| Formula | Space group | Case | Functional | Remark | Result |
|---|---|---|---|---|---|
| Cl loss from adsorbed Al(CH3)2Cl to give Al(CH3)2* and Cl* on the Al/Ni termination of NiAl(110) after preadsorption of 3.2 PF3/nm² | - | supercell area of 0.94 nm² | harmonic transition-state theory on rev-vdW-DF2 | this method missed its lab check on clean surfaces' barriers; it may split as it lands; no saddle was found on the path; may be too fast, as any rise to the separated fragments isn't counted | base-10 logarithm of the forward reaction rate constant in s⁻¹ at 200 °C 11.8; base-10 logarithm of the forward reaction rate constant in s⁻¹ at 300 °C 12.1; base-10 logarithm of the forward reaction rate constant in s⁻¹ at 400 °C 12.3 |
| bilayer of ZrSSe (Se-Zr-S from the bottom) on ZrSSe (S-Zr-Se from the bottom) in AbC AcB stacking | - | stacking written from the bottom layer up, anion sites capitalized | rev-vdW-DF2 | not checked against measurements | ΔV (top vacuum − bottom vacuum) 93.9 mV; interlayer shear mode frequency in the rigid-layer approximation 15.9 cm⁻¹; layer-breathing mode (LBM) frequency for rigid layers 35.5 cm⁻¹; mean on-site electrostatic potential of the top layer with respect to that of the bottom layer 79.7 mV |
| Al migration along the hcp Ru (10-13)[1-210] symmetric tilt GB | - | - | RPBE | the same calculation in r2SCAN missed its lab check | migration energy of the substitutional aluminum–ruthenium vacancy complex along [1-210] 1.09 eV; migration energy of the substitutional aluminum–ruthenium vacancy complex along [30-3-2] 2.61 eV |
| O at the coincidence interface of Mo(110) with two sheets of graphene | - | most stable interstitial site, one solute atom per 1.12 nm², matched at 16:22 surface cells, rotated by 6.2°, graphene strained by -0.1% and -2.6% | r2SCAN+rVV10 | not checked against measurements; an idealized interface, with no sites tried inside the graphene | segregation energy relative to an interstitial site in bulk Mo (negative = favorable segregation) -3.14 eV |
| NbSi2 | P6222 | O at an interstitial site adjacent to a Nb monovacancy | PBEsol | not checked against measurements | formation energy relative to the most stable O site in the extreme Nb-rich limit, where a native defect has zero formation energy 3.53 eV; formation energy relative to the most stable O site in the extreme Si-rich limit, where a native defect has zero formation energy 0.00 eV; formation energy relative to the most stable O site, at the midpoint of the chemical potential range 1.06 eV |
| layered hexagonal BeO doped with 41.7 cat% Zn, held flat | - | fully relaxed, single Be28Zn20O48 SQS | PBEsol | not checked against measurements | unit-cell parameter a 3.001 angstrom; lattice parameter c 4.682 angstrom |
| quartz (O2Si) | P3221 | C-for-O substitution adjacent to Cu at an interstitial site, total spin moment of 0 μB in the +3 charge state and 1 μB in the +2 charge state, with a metastable structure in the +2 charge state | HISS | the same atoms are lower as another defect; the pair isn't bound at some charges; an unsure charge correction; one vibration describes it poorly; such barriers missed their lab check, and real ones can be far lower | classical h⁺ capture barrier (CCD curve crossing, q_initial = +2) 0.00 eV; Marcus barrier for valence-band hole capture by the +2 charge state 0.00 eV |
| amorphous In-Ga-Zn oxide (In:Ga:Zn = 3:1:1) | - | O atom (bonded to 3 In and 1 Zn; 2.64 Å from the defect) at an O vacancy holding one H (charge +1; as H on metal; the missing O was bonded to 3 In and 1 Zn; nearest metals In at 2.1 Å, In at 2.2 Å, Zn at 2.2 Å, In at 2.4 Å and Ga at 2.9 Å) | r2SCAN | not checked against measurements; a learned potential made the glass; without the cell's charged background, about 0.2 eV higher per unit of positive charge; with the core hole its sign may differ | initial-state contribution to the O 1s binding energy shift from the average over O atoms in the defect-free film 0.74 eV; O 1s binding energy shift in the initial-state approximation, relative to the same atom without the defect 0.59 eV |